r2SCAN+rVV10 predicts that SiH3(NiPr2) on θ = 0.25 ML O (fcc hollows, 2×2) on Ir(111) (0.98 intact molecules per nm²) (remark: at best metastable, as a reacted form is lower in r2SCAN+rVV10) has an adsorbate charge state from Bader charge analysis (net charge, electron gain negative) of 0.15 e and a ΔΦ of -0.49 eV.